Calculations on the (110) surface of CoAg3Cu2 (space group C2/m) (10.3 Å film) with HSE06 hybrid DFT yield a magnetic moment of 0.34 μB/atom.
With r2SCAN+D3(BJ), we obtain for an ultrathin sheet of Bi2SSeI2 (space group Pm) (3 layers thick) (remark: doubtful) an ionization potential of 6.04 eV.
With EV93, we obtain for a substitutional indium impurity at the manganese site (InMn) in MnSr2S2F2 (space group P-4m2) (sublattice concentration 1/4) a net spin moment of the cell of 4.011 μB and a largest spin moment on one atom of 4.190 μB.
With r2SCAN+rVV10, we obtain for neutral chromium on the zinc site (CrZn) in intermetallic CrCo2Zn2 (space group I4/mmm) (25-site supercell) (remark: doubtful) a spin polarisation near the Fermi level of 23.66 % and a largest spin moment on one atom of 3.163 μB.
With r2SCAN meta-GGA, we obtain for a neutral Ga vacancy (8-fold site) in Mg4LaGa3 (space group P4/mmm) (32-atom cell) a density of states within about 0.4 eV of the Fermi level of 0.344 states/eV per atom.
Experiment gives undoped GaAgS2 (I-42d) a band gap of 2.73 eV. Calculations on a substitutional cadmium impurity at the gallium site (CdGa) in chalcopyrite GaAgS2 (space group I-42d) (sublattice concentration 1/8) with DFT-LDA yield a calculated widest gap near the Fermi level of 0.756 eV and a calculated gap between filled and empty levels of 0.000 eV.
With HSE06 hybrid DFT, we obtain for a film, in (0001) orientation, of intermetallic MgGa2 (around 10 angstroms thick, outermost gallium swapped out for indium) (remark: doubtful) a work function of 4.14 eV.
With r2SCAN meta-GGA, we obtain for a neutral titanium vacancy (VTi) (site 3 of 3) in NaTi5Se8 (sodium titanium selenide) (space group C2/m) (28-site supercell) a density of states within about 0.4 eV of the Fermi level of 0.579 states/eV per atom.